First-principles data

FeSi-type RuSi (P213), Se substituting for Ru, 1 in 16 / HSE06 (remark: doubtful: it includes the strain energy of another functional's geometry) / substitution energy E_sub: 5.00 eV
Pd4CuIn (C2/m), Pt substituting for Pd (next to 2 Cu, 3 In and 7 Pd), 1 in 24 / BEEF-vdW (remark: doubtful: it includes the strain energy of another functional's geometry) / substitution energy E_sub: 0.11 eV
Mo1 Ni2 Si2 (P4/mbm), neutral vacancy on the Si sublattice, 30-atom cell, from the pure elements / r²SCAN+rVV10 / formation energy E_f: 2.44 eV
Ag1 Ca1 F4 (I4/mcm), Cl dopant on a F site, 1 in 16 / r2SCAN / substitution energy E_sub: 2.30 eV